Simulation summary

RaLa2Br8 (space group C2/m); r2SCAN+rVV10; valence-band separation E_v1 − E_v2 0.02 eV
HfHTeBr (space group R3m); r2SCAN+rVV10; electron mass m* in the basal (ab) plane 0.89 mₑ; conduction-band effective mass along c 0.43 mₑ
CrNi5Pt6 (space group Immm); DFT (r2SCAN); E_f -0.18 eV per atom
C12H16Cl2CuN4O4 (space group P21/c); r2SCAN+rVV10 shifted to the HSE06 gap; direct-transition absorption onset at α = 1 × 10⁴ cm⁻¹ 5.39 eV; calculated absorption onset relative to the band gap 1.19 eV; direct-transition absorption onset at α = 10 × 10⁴ cm⁻¹ 6.01 eV; 589 nm absorption coefficient due to k-conserving transitions 0.00 per μm; ideal solar cell efficiency η (thickness L = 0.5 μm, direct absorption) 0.0 %
Fe2IrZn (space group P4/mmm); DFT (r2SCAN); volume scaling exponent of the magnetic moment 0.50; bulk modulus of elasticity 194 GPa
Au4Ga4Sn3 (space group Immm); DFT (r2SCAN); imaginary part of the interband dielectric function at 3 eV 9.4; imaginary part of the interband dielectric function at 5 eV 4.0
Au3NbSe4 (space group P-43m); r2SCAN+rVV10; ΔE_hull 106 meV/atom; cohesion energy 3.95 eV per atom; crystal density 7.68 g/cm³; formation energy E_f calculated with spin–orbit coupling (SOC) -0.318 eV per atom
Mg3Nb2O8 (space group Cmce); r2SCAN shifted to the HSE06 gap; static index of refraction (electronic only) 1.90; clamped-ion dielectric permittivity ε(∞) 3.61; refractive index n (λ = 589 nm) 1.93; long-wavelength birefringence 0.031; optical anisotropy Δn (589 nm) 0.033; Abbe number 41